Calculated properties

Cu1 Ga1 Ni1 Sc1 (F-43m, #216) / revTPSS / density 7.17 g/cm³ / states at Fermi level 0.56 per eV per atom
Ag4 Pt1 Se3 (P21/c, #14) / r2SCAN+rVV10 / density 9.13 g/cm³ / energy above competing phases 55 meV/atom / cohesive energy 3.52 eV/atom
Al2BiSb (I-42d) / r2SCAN+rVV10 / density 5.24 g/cm³ / energy above competing phases 14 meV/atom / cohesive energy 3.31 eV/atom
Ca1 Hf1 Se6 Y2 (Cmcm, #63) / r2SCAN / density 4.95 g/cm³ / energy above competing phases 31 meV/atom / cohesive energy 5.18 eV/atom
O7 Ti2 W1 (P21, #4) / r2SCAN+rVV10 / density 5.31 g/cm³ / energy above competing phases 18 meV/atom / cohesive energy 6.76 eV/atom
Ba3 O5 Zn2 (Fmm2, #42) / r2SCAN / density 5.84 g/cm³ / energy above competing phases 24 meV/atom / cohesive energy 4.68 eV/atom
Mg1 N5 Sr1 Y1 Zr2 (R3m, #160) / r2SCAN / density 5.63 g/cm³ / energy above competing phases 47 meV/atom / cohesive energy 5.91 eV/atom
O4 Rh2 Sr1 (I41/amd, #141), spin polarization neglected / r2SCAN / density 6.70 g/cm³ / cohesive energy 4.97 eV/atom
Co1 Fe1 Si2 Tb2 (Pmn21, #31) / r2SCAN / density 7.79 g/cm³ / energy above competing phases 90 meV/atom / states at Fermi level 0.57 per eV per atom
La2 O5 Sn2 (P21/m, #11) / r2SCAN+rVV10 / density 6.37 g/cm³ / energy above competing phases 52 meV/atom / cohesive energy 6.04 eV/atom
Cu1 Ga2 Mn4 Zn1 (R-3m, #166) / r2SCAN / density 7.18 g/cm³ / energy above competing phases 40 meV/atom / cohesive energy 3.13 eV/atom / states at Fermi level 0.39 per eV per atom
Nb2 S5 (Cm, #8) / r2SCAN+rVV10 / density 3.86 g/cm³ / energy above competing phases 44 meV/atom / cohesive energy 5.17 eV/atom / states at Fermi level 0.20 per eV per atom
Ag1 Au3 Rb4 (Im-3m, #229) / r2SCAN / density 6.14 g/cm³ / energy above competing phases 66 meV/atom / cohesive energy 2.20 eV/atom / states at Fermi level 0.01 per eV per atom
C2 O1 Pb3 Zr6 (P63/mcm, #193) / r2SCAN / density 9.11 g/cm³ / energy above competing phases 75 meV/atom / cohesive energy 6.05 eV/atom / states at Fermi level 0.45 per eV per atom
In2 O3 Si1 (C2/m, #12) / r2SCAN / density 4.19 g/cm³ / energy above competing phases 116 meV/atom / cohesive energy 4.92 eV/atom
Sc2Mn2CoGa (C2/m) / r2SCAN / density 5.63 g/cm³ / energy above competing phases 61 meV/atom / cohesive energy 4.02 eV/atom / states at Fermi level 0.60 per eV per atom